DFT results

Within r2SCAN+rVV10, the reaction Mg(PF3)2* + 2 Cl* → Mg vacancy + MgCl2(PF3)2(g) at a top Mg atom (originally bonded to 5 Cl) on (10$\bar{1}$4) facet of MgCl$_{2}$ (surface area of 1.56 nm² per cell) (remark: not checked against measurements; a state may be metastable) is found to have an energy change on desorption of the etch product of 2.61 eV. cyclo[CH(SiI$_{3}$)CHCHCHCH] on the Si-terminated (021) surface of ZrSi$_{2}$ (c < a < b setting) was studied in optB88-vdW//rev-vdW-DF2 (remark: the same calculation in rev-vdW-DF2 missed its lab check on binding energies), where its harmonic Gibbs free energy of adsorption at 10 Pa and 200 °C equals -0.19 eV, its harmonic Gibbs free energy of adsorption at 10 Pa and 300 °C equals 0.14 eV and its harmonic Gibbs free energy of adsorption at 10 Pa and 400 °C equals 0.46 eV. the reaction SiCl$_{4}$* → SiCl$_{3}$* + Cl* on Ni/Si-terminated NiSi(111) with 1.9 dmap (1-dimethylamino-2-propoxide) per nm² preadsorbed (1.54 nm² cell, dmap: 1-dimethylamino-2-propoxide) was studied in harmonic transition-state theory on rev-vdW-DF2 (remark: this method missed its lab check on clean surfaces' barriers; the layer has a lower arrangement that the search missed; DFT didn't follow the whole path; may be too fast, as any rise to the separated fragments isn't counted), where its log10(k$_{1}$/s⁻¹), forward step, T = 200 °C equals 8.2, its log10(k$_{1}$/s⁻¹), forward step, T = 300 °C equals 8.9, its log10(k$_{1}$/s⁻¹), forward step, T = 400 °C equals 9.4 and its log10 γ (reaction probability per gas-phase collision with the surface, no blocking by the layer, 300 °C) equals -3.3. In on Hf's site next to interstitial Cu in monoclinic HfO2 (P21/c) (in its lowest form at each charge) was studied in hybrid DFT (HSE06) (remark: not checked against measurements), where its charge-state transition level (+2/+1) referenced to the VBM equals 0.85 eV, its rate of change with pressure of E$_{T}$ − E$_{V}$ for the (+2/+1) level equals -3 meV/GPa and its pressure coefficient of E$_{C}$ − ε(+2/+1) equals 4 meV/GPa. Within PBEsol on r2SCAN geometries, Mo migration by the vacancy mechanism in NbB2 (P6/mmm) (on Nb's site, paired with a vacancy of Nb) (remark: the same calculation in r2SCAN missed its lab check) is found to have a diffusion activation energy at constant vacancy concentration of 5.85 eV. Interstitial Ca in rutile SnO2 (P42/mnm) (in the lowest form on its migration path) was studied in hybrid DFT (HSE06) (remark: not checked against measurements), where its relaxation volume ΔV$_{rel}$ of the +2 charge state, Fermi energy at the valence band edge equals 16.8 Å3 and its relaxation volume for q = +2, E$_{F}$ at the CBM equals 34.4 Å3. Within HISS, N on O's site next to a vacancy of Ga in beta-Ga2O3 (C2/m) (on the Ga site with 4 O neighbours at a mean 1.84 Å and the O site with 3 Ga neighbours at a mean 1.87 Å, net spin 2 μB at charge 0 and 1 μB at charge -1) (remark: one charge is never the lowest (negative U); the host also self-traps holes; such values missed their lab check) is found to have a full width at half maximum of the emission band at 0 K for hole capture at charge -1 of 0.56 eV. Within HSE06 on r2SCAN geometries, an O atom (bonded to 2 In and 2 Zn; 2.96 Å from the defect) at an O vacancy holding two H (charge +2; as one H on metal and a hydroxyl; the missing O was bonded to 1 In and 2 Zn; nearest metals Zn at 1.9 Å, Zn at 2.0 Å, In at 2.2 Å, Zn at 2.7 Å and Zn at 3.1 Å) in amorphous oxide with a metal composition of In:Ga:Zn = 5:1:6 (remark: such values missed their lab check; a learned potential made the glass) is found to have a nuclear quadrupole coupling constant C_Q of ¹⁷O of 2.83 MHz. The Sc-B pair (Sc$_\text{Mg}$–B$_\text{Mg}$) in B1 magnesium oxide (charge -1, spin 1/2, about Cs symmetry, nucleus: O with 5 Mg at 1.96 to 2.06 Å, 2.73 Å from the atom with the most spin, mean of 2 alike) was studied in r2SCAN on HSE06 geometries, where its ¹⁷O NQCC equals 1.45 MHz and its Voronoi spin population of the atom equals 0.038 electrons. An O atom (bonded to 1 In and 2 Ga at 1.85 to 2.19 Å) in amorphous In-Ga oxide (In:Ga = 1:5) (defect-free, quenched sample 5) was studied in LAK on r2SCAN geometries (remark: such values missed their lab check; a learned potential made the glass), where its nuclear quadrupole coupling constant C_Q of ¹⁷O equals 5.35 MHz. Within DFT (r2SCAN), a Ga atom (bonded to 5 O; 3.19 Å from the defect) at an O vacancy holding one H (charge +1; as H on metal; the missing O was bonded to 2 In and 1 Zn; nearest metals In at 2.1 Å, Zn at 2.5 Å, Zn at 2.6 Å, In at 2.7 Å and Zn at 3.2 Å) in amorphous In-Ga-Zn oxide (In:Ga:Zn = 2:1:2) (remark: not checked against measurements; a learned potential made the glass; without the cell's charged background, about 0.2 eV higher per unit of positive charge; with the core hole its sign may differ) is found to have an initial-state Ga 1s core-level shift (CLS) from the mean Ga binding energy in the defect-free film of 0.21 eV and an initial-state ΔBE(Ga 1s) vs. the same atom without the defect of 0.07 eV. Within r2SCAN+rVV10, the band of the rock of CH3 bonded to Si (mixed with the antisymmetric Si-C stretch of CH3 bonded to Si; the lower in wavenumber of 2 such; 2 modes per cell) at the reacting site after the step SiMe3(NMe2) → SiMe3* + NMe2* on clean monoclinic ZrO$_{2}$($\bar{1}$11) surface (in-plane cell area of 1.3 nm²) (remark: not checked against measurements; the product may have lower forms) is found to have an absolute IR intensity A per cell (E-field perpendicular to the surface) of 0.7 km/mol. Within r2SCAN on r2SCAN+rVV10 geometries, a surface O atom (bonded to 3 La, and to Si of the adsorbate; 0.4 Å above the adsorbate-free surface's top heavy atom) beside reacted SiMe3Cl (split into C3H9Si (on O) and Cl (on La)) on bare hexagonal La2O3(0001) (coverage 0.83 per nm²) (remark: other products may be lower; a little less sure, as it converged slowly) is found to have an atoms-in-molecules (AIM) charge on O with the core vacancy present and its charge counted of -0.92 e. Within r2SCAN+rVV10, the band of the bend of CH bonded to two C and O (mixed with the umbrella of CH3 bonded to C; 2 modes per cell) at the reacting site after the step O-AlMe(OiPr)* + H2O → O-Al(OH)(OiPr)* + CH4 (earlier: AlMe2(OiPr) monomer binds at O-H and loses Me as CH4) on amorphous InGaZnO$_{4}$ slab bearing 6.9 OH per square nanometer of surface (in-plane cell area of 1.2 nm²) (remark: not checked against measurements; one small patch, and a learned potential made the glass; the product may have lower forms) is found to have an absolute IR intensity A per cell (E-field perpendicular to the surface) of 0.3 km/mol. Cl interstitial near the SiO$_{2}$/Si$_{3}$N$_{4}$ interface (depth of 2.5 Å in amorphous SiO$_{2}$ from interface 2, 1 N neighbor(s) in charge state +1, 1 Si neighbor(s) in charge state -1) was studied in hybrid DFT (HSE06) (remark: one site in one model; its depth differs with its charge; this method missed its lab check; includes rebonding), where its unrelaxed trap level (+1 → 0, initial-state geometry) above the valence band top of amorphous Si$_{3}$N$_{4}$ equals 3.62 eV, its E(q = 0, geometry of q = +1) − E(q = 0, relaxed geometry) equals 3.26 eV and its mass-weighted distortion ΔQ (+1/0) equals 7.8 amu^½ Å. Within HISS, a Ge vacancy near the interface of Al2O3 on Ge(001) (0.6 Å into the Ge from interface 1, the upper (001) face of Ge against Al2O3, at a site bonded to 2 Ge + 2 O) (remark: one site in one model; includes a wider rearrangement of the stack; the carrier is trapped on other atoms nearby; its rebonding leaves an atom further out short of a bond; not converged with the cell's size; the same calculation in HSE06 missed its lab check) is found to have a U_eff = E(q+1) + E(q−1) − 2E(q) at q = -1 of 0.62 eV.